Simulation summary

Calculations on an added B atom in CoSi2 [Fm-3m] (having taken the site of one Co, which it pushed off) with DFT (PBEsol) (remark: not checked against measurements; probably only metastable against splitting into two defects) yield a ΔEf relative to the most stable B site (Co-rich limit set by E_f = 0 for a native defect) of 0.58 eV, a ΔEf relative to the most stable B site (Si-rich limit set by E_f = 0 for a native defect) of 1.43 eV and a formation energy relative to the most stable B site, at the midpoint of the chemical potential range of 1.01 eV.